Simulation summary

α-cristobalite SiO$_{2}$(101) surface with 4.9 single silanol groups/nm², reaction Mg-O-H* + Ti(OMe)4 → Mg-O-Ti(OMe)3* + MeOH (next cycle's ligand exchange; following O-H* + MgCp2 → O-Mg(C5H5)* + CpH and then O-Mg(C5H5)* + H2O → O-Mg(OH)* + CpH; the grafted Mg is bonded to two O and one OH of the surface), calculated in a cell of 1.63 square nanometers by HSE06-D3(BJ)//r2SCAN+rVV10 (remark: r2SCAN+rVV10 missed its lab check on barriers; the starting surface has a lower form) -> barrier height ΔE‡ referenced to the adsorbed reactant state 0.83 eV, barrier height measured from the separated reactants -1.23 eV, reverse activation energy relative to the adsorbed products 0.47 eV, effective barrier with desorption included (largest climb from any state to a later one along the reaction path) 1.14 eV
β-Si$_{3}$N$_{4}$(0001) (θ_F = 6.0 nm⁻², θ_NH = 6.0 nm⁻²), ligand transfer F* + SiCl3(CH3) → Cl* + SiFCl2(CH3), which hands Cl to a top Si atom (originally bonded to 3 N and 1 F), simulation cell with a 1.50 nm² cross-section parallel to the surface by RPBE//r2SCAN+rVV10 (remark: r2SCAN+rVV10 missed its lab check on barriers) -> intrinsic barrier from the adsorbed state 2.92 eV, E$_{TS}$ − E$_{separated}$ reactants 3.14 eV, reverse activation energy from the adsorbed products 2.56 eV, overall activation energy with desorption included, taken as the largest climb from any state to a later one 3.14 eV
bare Ge(100), with buckled dimers (p(2×2)), reaction SiH2(NEt2)2 → SiH2(NEt2)* + NEt2* (dissociative adsorption), cell cross-section 1.28 nm² parallel to the surface by rev-vdW-DF2//r2SCAN+rVV10 (remark: r2SCAN+rVV10 missed its lab check on barriers; crowded by its periodic images) -> forward reaction barrier from the adsorbed state 0.47 eV, E$_{TS}$ − E(separated reactants) -0.65 eV, E$_{a}$,rev 0.28 eV, effective energy barrier (largest climb from any state to any later state on the path) 0.47 eV
clean Si(111)-2×2 with adatoms, reaction SnCl4(g) → SnCl3* + Cl* (dissociative adsorption; SnCl3 goes to the Si rest atom and Cl to the Si adatom) at an adatom and the nearest rest atom (bare Si and bare Si), 1.54 nm² cell by r2SCAN+rVV10 (remark: this method missed its lab check on barriers; no saddle was found; the barrier from the intact adsorbed state is unknown) -> barrier height relative to the starting point of the path 0.00 eV